First-principles data

r2SCAN + one-dimensional multiphonon theory with HSE06 coupling run on beta-Ga₂O₃, selenium atom occupying an oxygen lattice site, O site with 3 Ga ligands, mean bond length 1.91 Å, net spin moment 0 μB when the charge is +2 and 1 μB when it is +1 (remark: a lower electronic state was found; one charge is never the lowest (negative U); one vibration describes it poorly; from an extrapolated curve; other routes probably dominate; such values missed their lab check badly, and real capture can be far faster) finished: direct multiphonon-emission cross section for conduction-band electron capture at room temperature, q = +2 = 7.3e-15 cm²
DD-r2SCAN + one-dimensional multiphonon theory with HSE06 coupling run on wurtzite GaN, pair made of a calcium atom occupying a gallium lattice site and a beryllium atom occupying a gallium lattice site, net magnetization 1 μB (q = -1), 0 μB (q = -2) (remark: the pair isn't bound at some charges; depends on where the coupling is taken; such values missed their lab check badly, and real capture can be far faster) finished: direct multiphonon-emission cross section for conduction-band electron capture at room temperature, q = -1 = 6.5e-23 cm²